Calculated properties

Hg₂Mg₂SSeTe₂ (Cmm2, orthorhombic), on the lattice of Cd2Hg2SSeTe2 / PBEsol (remark: without LO-TO splitting) / ω_max(Γ) 303 cm-1
AsMg₂Pt₃ (R-3m, rhombohedral), on the lattice of Mg2Ni3As / r²SCAN (remark: without LO-TO splitting) / ω_max(Γ) 446 cm-1
CdMgSSe (P3m1, trigonal), at 8 GPa / PET-OMat-S (machine-learned potential) (remark: without LO-TO splitting) / ω_max(Γ) 377 cm-1
La2Ga3C (Imm2) / HSE06 (remark: without LO-TO splitting) / ω_max(Γ) 505 cm-1